crystal	space group	case	method	mean atomic volume [A^3/atom]
SnWO5	No. 8	P = 10 GPa	PBEsol	11.9
PbSn4Te5	No. 139	uniaxial strain ∥ [100]: +3%	PBEsol	32.0